Simulation summary

The band of the torsion of OH bonded to Si (one mode per cell) at the reacting site after the step Hf-O-H* + TiCl4 → Hf-O-TiCl3* + HCl (earlier: HfCl4 binds at O-H and loses Cl as HCl, then H2O replaces the grafted group's Cl with OH, releasing HCl (three times)) on α-cristobalite SiO2(101) with 4.9 single silanols per nm² (1.6 nm² cell) was studied in rev-vdW-DF2 (remark: such values missed their lab check in r2SCAN+rVV10; the product may have lower forms; less sure, as it couples to atoms that were held), where its harm. freq. equals 513 1/cm.